DFT results

tetragonal Al2CuGa2Sb3Te2 in I-4m2, tetragonal by r2SCAN → theoretical least direct gap 0.77 eV
CrCo2Pt4 in C2/m by r2SCAN → volume 14.0 Å³/atom
orthorhombic FePt2W in Pmmn, orthorhombic by r2SCAN → net moment 0.52 μB/atom
V5S8 in P2/m by HSE06 → theoretical band gap 0.00 eV
tetragonal Ge8Mo7Si8Tc in I4mm, tetragonal by r2SCAN → bulk modulus 194 GPa
monoclinic CdCu2GeS3Te in Cm, monoclinic by r2SCAN+rVV10 → energy of formation -0.41 eV/atom
orthorhombic BiHf2LuPt3Sn2 in Imm2, orthorhombic, (010) facet by r2SCAN (remark: may be polar) → surface energy 1.46 J/m2
tetragonal Be2PoTe in I-42d, tetragonal by r2SCAN → net moment 0.00 μB/atom
monoclinic AlLa2O6V in C2/m, monoclinic by r2SCAN+U → energy of formation -3.48 eV/atom
Lu2Mg3O6 in Cmc21 by a search for hops corrected in HSE06 (with a learned potential, which alone relaxed some or all structures) → migration barrier for interstitial Cu along the easiest path, by HSE06 1.66 eV
orthorhombic GaNi2Pd4Si5 in Pmc21, orthorhombic, neutral Ni monovacancy (V_Ni), Ni-rich chemical potentials by r2SCAN → defect formation energy 2.01 eV
tetragonal O6Pt2Ti in P42/mnm, tetragonal, neutral O monovacancy (V_O), O-rich chemical potentials by r2SCAN → defect formation energy 2.59 eV